First-principles data

| Crystal | Space group | Method | Remark | E_f [eV/atom] |
|---|---|---|---|---|
| Pt3 Sb2 Sn1 | Cmcm | r2SCAN+rVV10+SOC | doubtful: it includes the strain energy of another functional's geometry | -0.4 |